Compound	Symmetry	Functional	DOS within ~0.2 eV of EF [states/eV per atom]
Hg2MgSeTe2	#71	WC	0.389